| Compound | Space group | Case | Functional | Remark | Result |
|---|---|---|---|---|---|
| amorphous indium gallium zinc oxide with an atomic ratio of In:Ga:Zn = 2:1:2 | - | O atom (bonded to 2 In and 1 Ga; 2.59 Å from the defect) at interstitial H (charge -1; as a hydroxyl; nearest metals Zn at 2.6 Å, In at 2.7 Å, In at 2.7 Å, In at 2.8 Å and Zn at 3.0 Å) | DFT-r2SCAN | not checked against measurements; a learned potential made the glass; metals trap two of the electrons, and in HSE06 such forms are almost never as stable as charge +1; includes a lasting rearrangement of the glass; without the cell's charged background, about 0.2 eV higher per unit of positive charge; with the core hole its sign may differ | initial-state O 1s binding-energy shift (relative to its element's mean in the defect-free film) -0.24 eV; initial-state O 1s binding-energy shift (relative to the same atom without the defect) -0.28 eV |
| HfSiO4 (hafnium(IV) silicate) | I4_1/amd | W interstitial defect, Δμ_i = 0 for all elements, relative to the elemental phases | DFT-HSE06 | a lower state may be missing; a hybrid suits this metal reservoir poorly; not checked against measurements | formation energy with Fermi level in mid gap 7.36 eV; most stable charge with Fermi level in mid gap 2 e; formation energy with Fermi level at valence band top (charge +5) -8.34 eV; formation energy with Fermi level at valence band top (charge +3) -3.07 eV; formation energy with Fermi level at valence band top (charge +2) 0.14 eV; formation energy with Fermi level at valence band top (charge +1) 4.53 eV |
| gas-phase dissociative ionization e⁻ + TiCl(NMe2) → TiCl + NMe2⁺ + 2 e⁻ | - | - | PBE0-D3(BJ)//ωB97X-D3(BJ) | not checked against measurements; a ground state's spin is unsure; the ion is taken intact, though it has a lower isomer | thermochemical threshold energy at 0 K 12.15 eV |
| dissociation of adsorbed O3 into adsorbed O2 and O on Ru(0001) with 1.9 preadsorbed Cp ligands per nm² | - | supercell area of 1.59 nm² | RPBE//rev-vdW-DF2 | an adsorbed state may be short-lived; no saddle, as the path falls straight to the products; a reactant or product has no intact minimum | energy of the proposed path's top above the separately adsorbed products 2.81 eV |